First-principles data

amorphous Si₃N₄ with one added Sr atom, charge 0, mean over cells' lowest sites / r2SCAN meta-GGA (remark: this method missed its lab check; a learned potential made the glass; the guest binds to a flaw of the glass in some cells) / distance from Sr to its nearest atom: 2.46 Å